Calculated properties

We ran r2SCAN on CdZr4(PO4)6(10-11) surface (space group R-3) (top layer O, then O, P, O, O and Zr, from the bulk band edges) and found that its ionization energy is 8.99 eV.

When VWO4(100) surface (space group I41md) (top layer O, then VWO2, from the bulk band edges) is calculated with r2SCAN+U, the ionization energy is 5.25 eV.